First-principles data

Fe6AlGaSi4 in P6/mmm was studied in DFT (PBEsol), where its ΔH_f equals -0.39 eV atom⁻¹. Within HSE06 hybrid DFT, Co3Ni4Pt in P2/m (remark: doubtful: it includes the strain energy of another functional's geometry) is found to have a ΔH_f of -0.17 eV atom⁻¹. Within DFT (PBEsol), BaCF in C2/m is found to have a ΔH_f of -1.85 eV atom⁻¹. TiIr2 in Cmcm was studied in SevenNet-0 (machine-learned potential) (remark: doubtful: it relaxed to a cell whose proportions differ from the given one's by over 8%), where its ΔH_f equals -0.74 eV atom⁻¹. Within DFT (PBEsol), CsErS2 in P63/mmc (remark: not the ground state) is found to have a ΔH_f of -1.81 eV atom⁻¹. Within PET-OMat-S (machine-learned potential), InAl2GaN3As in Pm is found to have a ΔH_f of -0.53 eV atom⁻¹. Within r²SCAN+D3(BJ)-ATM, Lu3NbO7 in Pnma is found to have a ΔH_f of -3.61 eV atom⁻¹. Within revTPSS, Ca2ZrTiO6 in P4/mmm is found to have a ΔH_f of -3.12 eV atom⁻¹. Within GAM, Mn2CrGeS6 in R3 (remark: doubtful: it includes the strain energy of another functional's geometry) is found to have a ΔH_f of -0.29 eV atom⁻¹. Within r2SCAN meta-GGA, La2YAlO6 in I4/m is found to have a ΔH_f of -3.66 eV atom⁻¹. Pb3SnHgSe5 in R3m was studied in HSE06 hybrid DFT, where its ΔH_f equals -0.46 eV atom⁻¹. Within LAK, NaLi2MoO4 in P-421m (remark: doubtful: it includes the strain energy of another functional's geometry) is found to have a ΔH_f of -1.78 eV atom⁻¹.